Simulation summary

Task: estimate the r2SCAN+U result for TlPuSn2Cl8 (thallium plutonium tin chloride) [P-1].
Answer: average QTAIM charge of Tl 0.79 e, average QTAIM charge of Pu 2.08 e, average QTAIM charge of Sn 1.35 e and average QTAIM charge of Cl -0.70 e

Q: What does r2SCAN give for Mn2Ni5Ge (manganese nickel germanide) [Pbam]?
A: The average QTAIM charge of Mn is 0.70 e, the average QTAIM charge of Ni is -0.26 e and the average QTAIM charge of Ge is -0.08 e.

Q: What does r2SCAN give for the Y-Ni-Au compound Y2Ni2Au [P4/mbm]?
A: The average QTAIM charge of Y is 1.64 e, the average QTAIM charge of Ni is -0.99 e and the average QTAIM charge of Au is -1.30 e.

Task: estimate the r2SCAN result for the Zr-Ni-Ir compound ZrNi4Ir [F-43m].
Answer: average QTAIM charge of Zr 1.78 e, average QTAIM charge of Ni -0.21 e and average QTAIM charge of Ir -0.94 e

Task: estimate the r2SCAN result for Ba6Pd3O (barium palladium oxide) [Cmc21].
Answer: average QTAIM charge of Ba 1.11 e, average QTAIM charge of Pd -1.72 e and average QTAIM charge of O -1.48 e

Task: estimate the r2SCAN result for γ1-Cr5Al8 [I-43m].
Answer: average QTAIM charge of Cr -0.25 e and average QTAIM charge of Al 0.16 e

Task: estimate the r2SCAN result for CoRhSb2 (cobalt rhodium antimonide) [P-3m1].
Answer: average QTAIM charge of Co -0.12 e, average QTAIM charge of Rh -0.54 e and average QTAIM charge of Sb 0.33 e

Task: estimate the r2SCAN+rVV10 result for Tl8TeCl6 [R-3].
Answer: average QTAIM charge of Tl 0.64 e, average QTAIM charge of Te -0.81 e and average QTAIM charge of Cl -0.72 e

Task: estimate the r2SCAN+U result for Ba2NiO4 (barium nickel oxide) [I4/mmm].
Answer: average QTAIM charge of Ba 1.55 e, average QTAIM charge of Ni 1.45 e and average QTAIM charge of O -1.14 e

Q: What does r2SCAN+U give for BaNd2CoO5 (barium neodymium cobalt oxide) [Immm]?
A: The average QTAIM charge of Ba is 1.56 e, the average QTAIM charge of Nd is 2.12 e, the average QTAIM charge of Co is 1.31 e and the average QTAIM charge of O is -1.42 e.

Q: What does r2SCAN+rVV10 give for InZrS2 [P3m1]?
A: The average QTAIM charge of In is 0.38 e, the average QTAIM charge of Zr is 2.04 e and the average QTAIM charge of S is -1.21 e.

Task: estimate the r2SCAN result for the Mg-Cu compound MgCu5 [P-62m].
Answer: average QTAIM charge of Mg 1.58 e and average QTAIM charge of Cu -0.32 e

Task: estimate the r2SCAN result for ScCo4B (scandium cobalt boride) [P6/mmm].
Answer: average QTAIM charge of Sc 1.63 e, average QTAIM charge of Co -0.28 e and average QTAIM charge of B -0.50 e

Task: estimate the r2SCAN+rVV10 result for PuKH2Br8 [P-1].
Answer: average QTAIM charge of K 0.87 e, average QTAIM charge of Pu 2.05 e, average QTAIM charge of H 0.21 e and average QTAIM charge of Br -0.42 e

Task: estimate the r2SCAN result for Fe4Rh [I4/mmm].
Answer: average QTAIM charge of Fe 0.18 e and average QTAIM charge of Rh -0.70 e

Q: What does r2SCAN give for Ta3Mo13 [Amm2]?
A: The average QTAIM charge of Ta is 0.62 e and the average QTAIM charge of Mo is -0.14 e.

Q: What does r2SCAN+U give for CaMn4O8 (calcium manganese oxide) [R-3m]?
A: The average QTAIM charge of Ca is 1.65 e, the average QTAIM charge of Mn is 1.86 e and the average QTAIM charge of O is -1.14 e.

Task: estimate the r2SCAN+rVV10 result for Ba6Sb3O2 [I4/mmm].
Answer: average QTAIM charge of Ba 1.34 e, average QTAIM charge of Sb -1.70 e and average QTAIM charge of O -1.47 e

Task: estimate the r2SCAN+rVV10 result for Cs3CePu2Se6 [C2/m].
Answer: average QTAIM charge of Cs 0.77 e, average QTAIM charge of Ce 1.81 e, average QTAIM charge of Pu 1.75 e and average QTAIM charge of Se -1.27 e

Q: What does r2SCAN+U give for Pu4PI5 [C2/m]?
A: The average QTAIM charge of Pu is 1.37 e, the average QTAIM charge of P is -1.88 e and the average QTAIM charge of I is -0.72 e.

Q: What does r2SCAN give for the Hf-Ni-Al compound HfNi4Al8 [I4/mmm]?
A: The average QTAIM charge of Hf is 1.35 e, the average QTAIM charge of Ni is -2.51 e and the average QTAIM charge of Al is 1.08 e.

Q: What does r2SCAN+rVV10 give for GeOF2 [C2/m]?
A: The average QTAIM charge of Ge is 2.62 e, the average QTAIM charge of O is -1.20 e and the average QTAIM charge of F is -0.71 e.

Q: What does r2SCAN give for La2YHfN4 (lanthanum yttrium hafnium nitride) [P2/m]?
A: The average QTAIM charge of La is 1.63 e, the average QTAIM charge of Y is 1.94 e, the average QTAIM charge of Hf is 2.29 e and the average QTAIM charge of N is -1.88 e.

Q: What does r2SCAN give for the Ca-Pt-In-Ga compound Ca2Pt3InGa4 [P-4m2]?
A: The average QTAIM charge of Ca is 1.45 e, the average QTAIM charge of Pt is -1.43 e, the average QTAIM charge of In is 0.20 e and the average QTAIM charge of Ga is 0.30 e.

Task: estimate the r2SCAN result for the Mg-Ni-Cu-Ga compound Mg2NiCuGa4 [Amm2].
Answer: average QTAIM charge of Mg 1.60 e, average QTAIM charge of Ni -1.02 e, average QTAIM charge of Cu -0.93 e and average QTAIM charge of Ga -0.31 e

Q: What does r2SCAN+rVV10 give for ordered TlTe0.5Se1.5 [C2/c]?
A: The average QTAIM charge of Tl is 0.54 e, the average QTAIM charge of Te is 0.82 e and the average QTAIM charge of Se is -0.63 e.

Q: What does r2SCAN give for Sr2TlSi2 (strontium thallium silicide) [Cmmm]?
A: The average QTAIM charge of Sr is 1.34 e, the average QTAIM charge of Tl is -0.84 e and the average QTAIM charge of Si is -0.92 e.

Task: estimate the r2SCAN+rVV10 result for RbLuCdTe3 (rubidium lutetium cadmium telluride) [Cmcm].
Answer: average QTAIM charge of Rb 0.80 e, average QTAIM charge of Lu 1.83 e, average QTAIM charge of Cd 0.47 e and average QTAIM charge of Te -1.04 e

Q: What does r2SCAN give for Cs2PdAuO4 (cesium palladium gold oxide) [Amm2]?
A: The average QTAIM charge of Cs is 0.87 e, the average QTAIM charge of Pd is 0.99 e, the average QTAIM charge of Au is 1.09 e and the average QTAIM charge of O is -0.96 e.

Q: What does r2SCAN give for the Th-Cu-Sn compound ThCu2Sn2 [P4/nmm]?
A: The average QTAIM charge of Th is 1.72 e, the average QTAIM charge of Cu is -0.46 e and the average QTAIM charge of Sn is -0.40 e.

Q: What does r2SCAN give for Zr4ZnC3 (zirconium zinc carbide) [P63/mmc]?
A: The average QTAIM charge of Zr is 1.82 e, the average QTAIM charge of Zn is -1.05 e and the average QTAIM charge of C is -2.08 e.

Task: estimate the r2SCAN+rVV10 result for Rb6MgCl8 (rubidium magnesium chloride) [Fm-3m].
Answer: average QTAIM charge of Rb 0.86 e, average QTAIM charge of Mg 1.75 e and average QTAIM charge of Cl -0.86 e